otherwise adsorbate-free Ge(001)-(2×1), reaction In(CH3)2* → InCH3* + CH3* (decomposition of an adsorbed fragment; the group's CH3 moves to a surface Ge atom that is three or more bonds from its site, and its In atom bonds to a surface Ge atom that is two bonds from its site) at the two atoms of one dimer (Ge-In(CH3)2 and Ge-CH3), in-plane supercell area 2.56 nm² by transition-state theory on rev-vdW-DF2//r2SCAN+rVV10 (remark: r2SCAN+rVV10 missed its lab check on barriers; the reference surface relaxed to a lower form) → log10 of k in 1/s for the activated step at a temperature of 300 °C 7.3, log10 of k in 1/s for the activated step at a temperature of 400 °C 8.0, log10 of k in 1/s for the activated step at a temperature of 500 °C 8.5
α-cristobalite SiO<sub>2</sub>(101) surface with 4.9 single silanol groups/nm², reaction O-H* + Sn(OMe)4 → O-Sn(OMe)3* + MeOH (first ligand exchange), A<sub>cell</sub> = 1.63 nm² by transition-state theory on HSE06-D3(BJ)//r2SCAN+rVV10 (remark: r2SCAN+rVV10 missed its lab check on barriers; the products lie above the transition state) → base-10 logarithm of the forward reaction rate constant (s⁻¹) from the adsorbed complex at 100 °C 7.9, base-10 logarithm of the forward reaction rate constant (s⁻¹) from the adsorbed complex at 200 °C 8.8, base-10 logarithm of the forward reaction rate constant (s⁻¹) from the adsorbed complex at 300 °C 9.4, base-10 logarithm of the forward reaction rate constant (s⁻¹) from the adsorbed complex at 400 °C 9.9
Si<sub>0.5</sub>Ge<sub>0.5</sub>(100)-(2×1):H (one H per dimer atom), etch step (*Ge)2(*GeH)Si(OH) + H2O(g) → (*Ge)2Si(OH)2 + *GeH2 (H2O breaking the Si-Ge dimer bond), 1.22 nm² slab cell, reaction at the Si with starting bonds of 1.66 Å to O and 2.39, 2.39 and 2.46 Å to Ge, of which the 2.46 Å one is cleaved by transition-state theory on r2SCAN+rVV10 (remark: this method missed its lab check on barriers; one random arrangement of the alloy) → log10 k (k in s⁻¹, reaction from the adsorbed state, 25 °C) -8.4, log10 k (k in s⁻¹, reaction from the adsorbed state, 250 °C) 0.2, log10 k (k in s⁻¹, reaction from the adsorbed state, 600 °C) 4.8
hydroxylated bixbyite In<sub>2</sub>O<sub>3</sub>(111), OH_br density = 3.4 nm⁻² (br = bridging), reaction O-H* + O-InCl2* → (O)2InCl* + HCl (later ligand exchange; following O-H* + InCl3 → O-InCl2* + HCl; the grafted In is bonded to one O and one OH of the surface), in-plane supercell area 1.78 nm² by transition-state theory on HSE06-D3(BJ)//r2SCAN+rVV10 (remark: r2SCAN+rVV10 missed its lab check on barriers; the products lie above the transition state) → log10 of k in 1/s for the activated step at a temperature of 100 °C -18.2, log10 of k in 1/s for the activated step at a temperature of 200 °C -11.6, log10 of k in 1/s for the activated step at a temperature of 300 °C -7.2, log10 of k in 1/s for the activated step at a temperature of 400 °C -4.1
β-Si<sub>3</sub>N<sub>4</sub>(0001) with NH<sub>2</sub> at 6.0 × 10¹⁴ cm⁻² and NH at 6.0 × 10¹⁴ cm⁻², reaction N-H* + N-Sn(NMe2)3* → (N)2Sn(NMe2)2* + HNMe2 (later ligand exchange; following N-H* + Sn(NMe2)4 → N-Sn(NMe2)3* + HNMe2; the grafted Sn is bonded to one NH of the surface), A<sub>cell</sub> = 1.50 nm² by transition-state theory on r2SCAN+rVV10 (remark: this method missed its lab check on barriers; may be largely strain) → decimal log of the per-second rate constant for surmounting the reaction barrier at 100 °C -1.6, decimal log of the per-second rate constant for surmounting the reaction barrier at 200 °C 1.3, decimal log of the per-second rate constant for surmounting the reaction barrier at 300 °C 3.3, decimal log of the per-second rate constant for surmounting the reaction barrier at 400 °C 4.7
otherwise clean silicon(001)-2×1, strained by +3.0% in-plane, reaction SiH2Cl* → SiH2* + Cl* (decomposition of an adsorbed fragment; the group's Cl moves to a surface Si atom that is three or more bonds from its site, and its Si atom bonds to a surface Si atom that is two bonds from its site) at the two atoms of one dimer (Si-SiH2Cl and Si-Cl), in-plane supercell area 2.51 nm² by transition-state theory on r2SCAN+rVV10 (remark: this method missed its lab check on barriers; a bare dimer is flat rather than buckled in some state; on this stretched face a flat dimer may be lower; the path was followed in a higher electronic state; the reference surface relaxed to a lower form) → log10 of k in 1/s for the activated step at a temperature of 400 °C 6.2, log10 of k in 1/s for the activated step at a temperature of 600 °C 7.6, log10 of k in 1/s for the activated step at a temperature of 800 °C 8.4, log10 of k in 1/s for the activated step at a temperature of 1000 °C 9.0
hydroxylated rutile SnO2(110), with 4.7 terminal OH and 4.7 bridging OH per nm², reaction OH* + AcOH → OAc* + H2O (surface group's replacement), 1.29 nm² cell by transition-state theory on ωB97M-V//r2SCAN+rVV10 (remark: not checked against measurements; sensitive to the slab's thickness) → log10 of the surface reaction rate constant in s⁻¹, starting from the adsorbed state, at 300 °C 3.2, log10 of the surface reaction rate constant in s⁻¹, starting from the adsorbed state, at 400 °C 4.4
hydroxylated α-Al<sub>2</sub>O<sub>3</sub>(0001), with 15.3 bridging OH per nm², reaction O-H* + (O)2InMe* → (O)3In* + CH4 (later ligand exchange; following O-H* + InMe3 → O-InMe2* + CH4 and then O-H* + O-InMe2* → (O)2InMe* + CH4; the grafted In is bonded to two O and one OH of the surface), A<sub>cell</sub> = 1.37 nm² by transition-state theory on r2SCAN+rVV10 (remark: this method missed its lab check on barriers) → log₁₀ of the barrier-crossing rate constant (s⁻¹) starting from the initial state at 100 °C -13.6, log₁₀ of the barrier-crossing rate constant (s⁻¹) starting from the initial state at 200 °C -8.1, log₁₀ of the barrier-crossing rate constant (s⁻¹) starting from the initial state at 300 °C -4.5, log₁₀ of the barrier-crossing rate constant (s⁻¹) starting from the initial state at 400 °C -1.9
otherwise uncovered (110) surface of InP, reaction H* + H* → H2(g) (recombinative desorption) at two top atoms that face each other across a trough (In-H and P-H), in-plane supercell area 1.47 nm² by transition-state theory on RPBE//r2SCAN+rVV10 (remark: r2SCAN+rVV10 missed its lab check on barriers) → log10 of k in 1/s for the activated step at a temperature of 400 °C 8.4, log10 of k in 1/s for the activated step at a temperature of 550 °C 9.2, log10 of k in 1/s for the activated step at a temperature of 700 °C 9.8
hydroxylated wurtzite ZnO(0001), with 5.6 bridging OH per nm², reaction O-H* + O-Zn(OH)* → (O)2Zn* + H2O (condensation; following O-H* + ZnMe2 → O-ZnMe* + CH4 and then O-ZnMe* + H2O → O-Zn(OH)* + CH4; the grafted Zn is bonded to one O and one OH of the surface), 1.08 nm² cell by transition-state theory on ωB97M-V//r2SCAN+rVV10 (remark: not checked against measurements; may be largely strain; the polar slab has an unscreened field; the products lie above the transition state) → log10 of k in 1/s for the activated step at a temperature of 100 °C -5.5, log10 of k in 1/s for the activated step at a temperature of 200 °C -1.7, log10 of k in 1/s for the activated step at a temperature of 300 °C 0.7, log10 of k in 1/s for the activated step at a temperature of 400 °C 2.4
bare InAs(110) surface, reaction H2S → SH* + H* (dissociative adsorption), in-plane supercell area 1.57 nm² by transition-state theory on ωB97M-V//r2SCAN+rVV10 (remark: r2SCAN+rVV10 missed its lab check on barriers) → log10 of the surface reaction rate constant in s⁻¹, starting from the adsorbed state, at 300 °C 4.3, log10 of the surface reaction rate constant in s⁻¹, starting from the adsorbed state, at 400 °C 5.5
AlN(0001) surface with spectator H adatoms away from the reaction site, reaction OH* + H* → O* + H2(g) (elimination from an adsorbed fragment; the group's H leaves with the other site's H, and its O atom bonds to that site) at two neighbouring top atoms (Al-OH and Al-H), H coverage of 3/4 monolayer, surface supercell of 1.00 nm² by transition-state theory on HSE06-D3(BJ)//r2SCAN+rVV10 (remark: not checked against measurements; the surface rearranged as it relaxed) → common logarithm of the rate constant in s⁻¹ for going from the path's initial state over the barrier at 1100 °C 10.1, common logarithm of the rate constant in s⁻¹ for going from the path's initial state over the barrier at 1350 °C 10.5, common logarithm of the rate constant in s⁻¹ for going from the path's initial state over the barrier at 1600 °C 10.8
Ta(110) surface, no adsorbates or surface termination groups, reaction OMe* + H* → MeOH (ligand's removal by adsorbed hydrogen; following MeOH → OMe* + H*), in-plane supercell area 1.23 nm² by transition-state theory on r2SCAN+rVV10 (remark: not checked against measurements; the products lie above the transition state) → log10 of k in 1/s for the activated step at a temperature of 100 °C -23.2, log10 of k in 1/s for the activated step at a temperature of 200 °C -15.4, log10 of k in 1/s for the activated step at a temperature of 300 °C -10.4, log10 of k in 1/s for the activated step at a temperature of 400 °C -6.8